Calculated properties

Calculations on ordered Hf₀.₂Zr₀.₄Ti₀.₄N [R3̄m] with SevenNet-l3i5 (machine-learned potential) yield an atomic volume of 11.2 Å^3/atom.
With PBEsol, we obtain for W₂CoMnO₈ [P2] (-1.5% uniaxial strain along [001]) an atomic volume of 10.8 Å^3/atom.